Calculated properties

SrIrSbO6 (P-31c, trigonal) was studied in r2SCAN shifted to the HSE06 gap, where its refractive index at long wavelengths equals 2.52, its electronic permittivity equals 6.35, its refractive index at 589 nm equals 1.18, its birefringence at long wavelengths equals 0.705, its birefringence at 589 nm equals 1.496 and its onset of direct absorption at 1 per μm equals 1.52 eV.

Within r2SCAN, ZrTaFe (Imma) is found to have a mean Bader charge (Zr) of 1.28 e, a mean Bader charge (Ta) of -0.33 e and a mean Bader charge (Fe) of -0.95 e.

CaFeSi (P4/nmm) was studied in r2SCAN, where its absorption of a small sphere in water (400 to 700 nm) equals 18 μm²/μm³ and its absorption of a small sphere in water (700 to 1350 nm) equals 4.1 μm²/μm³.

Within r2SCAN, CaAg2Ga (R-3m) is found to have a mean Bader basin volume (Ca) of 14.9 Å³, a mean Bader basin volume (Ag) of 25.3 Å³ and a mean Bader basin volume (Ga) of 21.6 Å³.